{"compound": "orthorhombic Ca₂SiO₄(010)/tetragonal Sr₃SiO₅(110) stack", "method": "r²SCAN+rVV10", "ideal work of separation [J/m²]": 1.58, "minimum atom–atom distance between film and substrate [angstrom]": 2.21, "interface dipole potential step ΔV [eV]": 0.379}
{"compound": "cubic LiCl(100)/tetragonal AgAlTe₂(103) stack", "method": "r²SCAN+rVV10", "ideal work of separation [J/m²]": 0.172, "minimum atom–atom distance between film and substrate [angstrom]": 2.23, "interface dipole potential step ΔV [eV]": -0.927}
{"compound": "F-43m CdS(110) on Ama2 Sr2SnS4(100), fit 2", "method": "r²SCAN+rVV10 with HSE06 band edges", "valence band lineup (CdS measured from Sr₂SnS₄) [eV]": 0.294, "conduction band lineup (CdS measured from Sr₂SnS₄) [eV]": -1.18}
{"compound": "R-3c Ga2O3(01-12) on R-3 ZnPdF6(01-12)", "method": "r²SCAN+rVV10", "ideal work of separation [J/m²]": 1.03, "minimum atom–atom distance between film and substrate [angstrom]": 1.87, "interface dipole potential step ΔV [eV]": -2.09}